[r²SCAN] CaTaO2N (Pmc21): rms displacement at 298 K (Ca, a) = 0.087 Å, rms displacement at 298 K (Ca, b) = 0.081 Å, rms displacement at 298 K (Ca, c) = 0.086 Å, rms displacement at 298 K (Ta, a) = 0.053 Å, rms displacement at 298 K (Ta, b) = 0.055 Å, rms displacement at 298 K (Ta, c) = 0.056 Å
[r2SCAN+rVV10] BaSr2CaSb2O (I4mm, #107): rms displacement at 298 K (Ba, c) = 0.103 Å, rms displacement at 298 K (Ba, perpendicular to c) = 0.110 Å, rms displacement at 298 K (Sr, c) = 0.116 Å, rms displacement at 298 K (Sr, perpendicular to c) = 0.090 Å, rms displacement at 298 K (Ca, c) = 0.107 Å, rms displacement at 298 K (Ca, perpendicular to c) = 0.136 Å
[r²SCAN] YRh2PtB (P4/mmm): rms displacement at 298 K (Y, c) = 0.076 Å, rms displacement at 298 K (Y, perpendicular to c) = 0.071 Å, rms displacement at 298 K (Rh, c) = 0.079 Å, rms displacement at 298 K (Rh, perpendicular to c) = 0.068 Å, rms displacement at 298 K (Pt, c) = 0.059 Å, rms displacement at 298 K (Pt, perpendicular to c) = 0.083 Å
[r²SCAN] ZnIrF6 (R-3, #148): rms displacement at 298 K (Zn, c) = 0.101 Å, rms displacement at 298 K (Zn, perpendicular to c) = 0.114 Å, rms displacement at 298 K (Ir, c) = 0.086 Å, rms displacement at 298 K (Ir, perpendicular to c) = 0.098 Å, rms displacement at 298 K (F, c) = 0.127 Å, rms displacement at 298 K (F, perpendicular to c) = 0.128 Å
[r²SCAN] AuScSnS3 (Cmcm, #63): rms displacement at 298 K (Au, a) = 0.136 Å, rms displacement at 298 K (Au, b) = 0.122 Å, rms displacement at 298 K (Au, c) = 0.093 Å, rms displacement at 298 K (Sc, a) = 0.104 Å, rms displacement at 298 K (Sc, b) = 0.137 Å, rms displacement at 298 K (Sc, c) = 0.106 Å
[r²SCAN] YZnPO (R-3m): rms displacement at 298 K (Y, c) = 0.069 Å, rms displacement at 298 K (Y, perpendicular to c) = 0.069 Å, rms displacement at 298 K (Zn, c) = 0.101 Å, rms displacement at 298 K (Zn, perpendicular to c) = 0.087 Å, rms displacement at 298 K (P, c) = 0.077 Å, rms displacement at 298 K (P, perpendicular to c) = 0.076 Å
[r²SCAN] YPt2B2C (I4/mmm, #139): rms displacement at 298 K (C, c) = 0.073 Å, rms displacement at 298 K (C, perpendicular to c) = 0.091 Å
[r2SCAN+rVV10] BiCu3O2(SeO3)2I (Pmmn): rms displacement at 298 K (Bi, a) = 0.086 Å, rms displacement at 298 K (Bi, b) = 0.084 Å, rms displacement at 298 K (Bi, c) = 0.090 Å, rms displacement at 298 K (Cu, a) = 0.107 Å, rms displacement at 298 K (Cu, b) = 0.100 Å, rms displacement at 298 K (Cu, c) = 0.098 Å